formula & case & functional & Bi–F bond distance [Å] & length of the Bi–O(H) bond [Å] & r$_{min}$(Bi–O$_{water}$) [Å] & maximum Bi–O(water) bond length [Å] \\
\hline
aqueous [BiF(OH)(H2O)3]⁺ & distorted square pyramidal, singlet & B3LYP-D4/C-PCM with no outer waters & 2.142 & 2.116 & 2.471 & 2.604 \\